compound & system & functional & remark & result \\
\hline
a-SiO$_2$ (4.1 OH/nm²) & reaction O-H* + MoCl5 → O-MoCl4* + HCl at a full inhibitor layer of dichlorodimethylsilane (bound by SiMe2Cl2 + H* → SiC2H6Cl* + HCl; 2.8 per nm²), A = 1.45 nm², P = 10 Pa & transition-state theory on optB88-vdW//r²SCAN+rVV10 & not checked against measurements; one patch of a glass that a learned potential made; the slab has a lower form; with estimated vibrations & Arrhenius activation energy of the reaction from the adsorbed state (400 °C) 1.20 eV; log10 of the rate constant of the reaction from the adsorbed state in s⁻¹ (400 °C) 1.8; log10 of the reverse rate constant in s⁻¹ (400 °C) 7.0; log10 of the reaction probability per collision (400 °C) -10.7 \\
pristine Ru(0001) & reaction [C4H10O3P]H* + HfCl4 → [C4H10O3P]HfCl3* + HCl at a full inhibitor layer of butylphosphonic acid (bound by BuPO3H2 → PC4H10O3* + ½ H2; 5.7 per nm²), A = 1.57 nm², P = 10 Pa & transition-state theory on rev-vdW-DF2//r²SCAN+rVV10 & not checked against measurements; a higher saddle may lie on the way; an unconfirmed saddle; the reference layer relaxed to a lower form; with estimated vibrations & Arrhenius activation energy of the reaction from the adsorbed state (250 °C) 1.40 eV; log10 of the rate constant of the reaction from the adsorbed state in s⁻¹ (250 °C) -1.5; log10 of the reaction probability per collision (250 °C) -17.5 \\
pristine Cu(111) & reaction Ru(dmbd)(CO)3 → Ru(CO)3* + dmbd* (Ru(dmbd)(CO)3 = tricarbonyl(2,3-dimethylbutadiene)ruthenium) at a full inhibitor layer of 3-hexyne (bound by hexyne → C6H9* + ½ H2; 2.7 per nm²), less one molecule per cell,, A = 1.48 nm², P = 10 Pa & transition-state theory on rev-vdW-DF2//r²SCAN+rVV10 & not checked against measurements; an unconfirmed saddle; the inhibitors move aside, over an unknown barrier; with estimated vibrations & Arrhenius activation energy of the reaction from the adsorbed state (250 °C) 1.43 eV; log10 of the rate constant of the reaction from the adsorbed state in s⁻¹ (250 °C) -2.7; log10 of the reverse rate constant in s⁻¹ (250 °C) -1.9; log10 of the forward rate per site in s⁻¹, ignoring the reverse reaction (250 °C) -11.1 \\
pristine Co(0001) & reaction Ru(tmm)(CO)3 → C7H5O3Ru* + H* (by C-H scission; Ru(tmm)(CO)3 = tricarbonyl(trimethylenemethane)ruthenium) at a full inhibitor layer of acetylacetone (enol) (bound by Hacac → C5H7O2* + ½ H2; 2.7 per nm²), A = 1.47 nm², P = 10 Pa & transition-state theory on r²SCAN+rVV10 & not checked against measurements; an unconfirmed saddle; the inhibitors move aside, over an unknown barrier; the top may be a constrained point on the way into the layer; with estimated vibrations & Arrhenius activation energy of the reaction from the adsorbed state (250 °C) 1.85 eV; log10 of the prefactor of the reaction from the adsorbed state in s⁻¹ (250 °C) 12.2; log10 of the rate constant of the reaction from the adsorbed state in s⁻¹ (250 °C) -5.6; log10 of the reverse rate constant in s⁻¹ (250 °C) 10.1; log10 of the reaction probability per collision (250 °C) -19.0 \\
amorphous Si$_3$N$_4$ film surface with NH$_2$ and NH site densities of 4.3 and 4.3 nm⁻², respectively & reaction N-H* + MoO2Cl2 → N-MoO2Cl* + HCl at a full inhibitor layer of 2,2,6,6-tetramethyl-3,5-heptanedione (enol) (bound by Hthd + NH2* → C11H19O2* + NH3; 1.7 per nm²), A = 1.16 nm², P = 10 Pa & transition-state theory on r²SCAN+rVV10 & not checked against measurements; from a constrained structure, not a true saddle; its edge-sharing tetrahedra may be unusually reactive; one patch of a glass that a learned potential made; the slab has a lower form; with estimated vibrations & Arrhenius activation energy of the reaction from the adsorbed state (400 °C) 1.58 eV; log10 of the prefactor of the reaction from the adsorbed state in s⁻¹ (400 °C) 12.4; log10 of the rate constant of the reaction from the adsorbed state in s⁻¹ (400 °C) 0.5; log10 of the reaction probability per collision (400 °C) -14.0 \\
pristine W(110) & reaction HfCp(NMe2)3 → C11H22HfN3* + H* (by C-H scission; HfCp(NMe2)3 = (cyclopentadienyl)tris(dimethylamido)hafnium) at a full inhibitor layer of 1,2,4-triazole (bound by triazole → C2H3N3*; 2.7 per nm²), less one molecule per cell,, A = 1.48 nm², P = 10 Pa & transition-state theory on r²SCAN+rVV10 & not checked against measurements; with estimated vibrations & Arrhenius activation energy of the reaction from the adsorbed state (250 °C) 0.61 eV; log10 of the prefactor of the reaction from the adsorbed state in s⁻¹ (250 °C) 13.1; log10 of the rate constant of the reaction from the adsorbed state in s⁻¹ (250 °C) 7.2; log10 of the reverse rate constant in s⁻¹ (250 °C) -1.4; log10 of the reaction probability per collision (250 °C) 0.0 \\
a-HfO$_2$ (6.7 OH/nm²) & reaction C3H9OSi* + H2O → C3H10OSi + OH* at a full inhibitor layer of chlorotrimethylsilane (bound by SiMe3Cl + H* → SiC3H9* + HCl; 2.5 per nm²), A = 1.19 nm², P = 10 Pa & transition-state theory on optB88-vdW//r²SCAN+rVV10 & r2SCAN+rVV10 missed its lab check on layers' densities and losses; one patch of a glass that a learned potential made & Arrhenius activation energy of the reaction from the adsorbed state (250 °C) 0.96 eV; log10 of the rate constant of the reaction from the adsorbed state in s⁻¹ (250 °C) 3.2; log10 of the reverse rate constant in s⁻¹ (250 °C) 9.4; Arrhenius activation energy of desorption of the gaseous product (250 °C) 0.64 eV; log10 of the rate constant of desorption of the gaseous product in s⁻¹ (250 °C) 11.0; log10 of the reaction probability per collision (250 °C) -5.2 \\
H-passivated Si(100)-2×1 with each dimer atom bonded to one H & reaction [C4H9O3P]H* + HfCl4 → [C4H9O3P]HfCl3* + HCl at a full inhibitor layer of butylphosphonic acid (bound by BuPO3H2 + H* → PC4H10O3* + H2; 5.1 per nm²), less one molecule per cell,, A = 1.18 nm², P = 10 Pa & transition-state theory on optB88-vdW//r²SCAN+rVV10 & not checked against measurements; from a constrained structure, not a true saddle; the products lie above the transition state; with estimated vibrations & Arrhenius activation energy of the reaction from the adsorbed state (250 °C) 1.09 eV; log10 of the rate constant of the reaction from the adsorbed state in s⁻¹ (250 °C) 2.6; log10 of the reaction probability per collision (250 °C) -4.7 \\
pristine (100) surface of TiN & reaction MoO2Br2 → MoO2Br* + Br* at a full inhibitor layer of acetylacetone (enol) (bound by Hacac → C5H7O2* + ½ H2; 3.4 per nm²), less one molecule per cell,, A = 1.78 nm², P = 10 Pa & transition-state theory on rev-vdW-DF2//r²SCAN+rVV10 & not checked against measurements; from a constrained structure, not a true saddle; the adsorbed precursor is ionized, so this holds only at about one per cell; the top may be a constrained point on the way into the layer; with estimated vibrations & Arrhenius activation energy of the reaction from the adsorbed state (400 °C) 0.28 eV; log10 of the rate constant of the reaction from the adsorbed state in s⁻¹ (400 °C) 10.5 \\
a-Al$_2$O$_3$ (7.2 OH/nm²) & reaction [C4H7O2]* + MoCl5 → Cl* + [C4H7O2]MoCl4* at a full inhibitor layer of butanoic acid (bound by nPrCOOH + OH* → C4H7O2* + H2O; 4.5 per nm²), A = 1.11 nm², P = 10 Pa & transition-state theory on r²SCAN+rVV10 & not checked against measurements; from a constrained structure, not a true saddle; one patch of a glass that a learned potential made; the constraint may raise the top; the slab has a lower form; with estimated vibrations & Arrhenius activation energy of the reaction from the adsorbed state (400 °C) 0.74 eV; log10 of the prefactor of the reaction from the adsorbed state in s⁻¹ (400 °C) 10.3; log10 of the rate constant of the reaction from the adsorbed state in s⁻¹ (400 °C) 4.8; log10 of the forward rate per site in s⁻¹, ignoring the reverse reaction (400 °C) -4.5 \\
pristine Mo(110) & reaction MoCl5 → MoCl4* + Cl* at a full inhibitor layer of pivalic acid (bound by tBuCOOH → C5H9O* + O* + ½ H2; 2.6 per nm²), A = 1.54 nm², P = 10 Pa & transition-state theory on optB88-vdW//r²SCAN+rVV10 & not checked against measurements; from a constrained structure, not a true saddle; the adsorbed precursor is ionized, so this holds only at about one per cell; the inhibitors move aside, over an unknown barrier; the top may be a constrained point on the way into the layer; with estimated vibrations & Arrhenius activation energy of the reaction from the adsorbed state (400 °C) 0.24 eV; log10 of the rate constant of the reaction from the adsorbed state in s⁻¹ (400 °C) 10.4; log10 of the forward rate per site in s⁻¹, ignoring the reverse reaction (400 °C) 3.7 \\
a-Ta$_2$O$_5$ (4.7 OH/nm²) & reaction [C6H6N]* + Ru(tmm)(CO)3 → [C6H6N]Ru(tmm)(CO)2* + CO (Ru(tmm)(CO)3 = tricarbonyl(trimethylenemethane)ruthenium) at a full inhibitor layer of aniline (bound by aniline + OH* → C6H6N* + H2O; 3.9 per nm²), A = 1.27 nm², P = 10 Pa & transition-state theory on optB88-vdW//r²SCAN+rVV10 & not checked against measurements; one patch of a glass that a learned potential made; the slab has a lower form; with estimated vibrations & Arrhenius activation energy of the reaction from the adsorbed state (250 °C) 2.41 eV; log10 of the rate constant of the reaction from the adsorbed state in s⁻¹ (250 °C) -10.5; log10 of the reaction probability per collision (250 °C) -22.1 \\